Computed values

[GAM] molybdenum tungsten boride MoWB₄ (R3̄m, rhombohedral), R3̄m-type order, 0% pairs of dissimilar atoms: density of states within about 0.4 eV of the Fermi energy = 0.271 states/eV per atom, energy relative to the R3̄m ordering with 14% unlike pairs = 1.354 meV/atom
[AM05] AgP₃O₈ (C2/m, monoclinic): cell volume per atom = 12.8 Å³/atom